[vdW-DF-cx] TiPtNiZn (I-4m2), -0.75% uniaxial strain along [100]: atomic volume = 13.4 Å^3/atom
[vdW-DF2] Tl2O2ClI (Pmm2): atomic volume = 26.3 Å^3/atom
[LDA] Ga2AsBi (I-42d): atomic volume = 26.1 Å^3/atom
[MACE-MPA-0 (machine-learned potential)] MoW4N5 (P-6m2): atomic volume = 9.9 Å^3/atom
[r2SCAN] CoPt5 (P-62m): atomic volume = 14.9 Å^3/atom
[PET-OMAD-S (machine-learned potential)] Pb3Sn2S3Se2 (R3m), at 2 GPa: atomic volume = 25.0 Å^3/atom
[HSE06] CoHf2N (Cmcm), ε_[010] = -2.4%, uniaxial: atomic volume = 13.6 Å^3/atom
[HSE06+D3] CaAgSeCl (R-3m), +1.5% biaxial strain in the (0001) plane: atomic volume = 24.9 Å^3/atom
[PBEsol] Cu2TaW (P-6m2): atomic volume = 14.4 Å^3/atom
[PBEsol] Rb2CsCl3 (P-3m1): atomic volume = 37.0 Å^3/atom
[PET-OMAD-S (machine-learned potential)] Zn2MgS3 (P3m1), at 1 GPa: atomic volume = 20.0 Å^3/atom
[LDA] Zn2AgAu2Ca (P-3m1): atomic volume = 17.6 Å^3/atom
[HSE06] YV2Ga2 (I4/mmm), at 15 GPa: atomic volume = 15.7 Å^3/atom
[PET-OMAD-S (machine-learned potential)] In3BN3P (P3m1): atomic volume = 14.7 Å^3/atom
[r2SCAN] RhTi2 (I4/mmm): atomic volume = 15.2 Å^3/atom
[HSE06] Al3AuFeMn (I4/mmm) (remark: doubtful: it relaxed to a cell whose proportions differ from the given one's by over 8%): atomic volume = 14.7 Å^3/atom